Computed values

Li(NH3)I (Cmc21)
functional: crystal optics for second-harmonic generation (r2SCAN's bands, shifted to HSE06's gap)
shortest phase-matching SHG output wavelength: 423 nm
birefringence at 532 nm: 0.050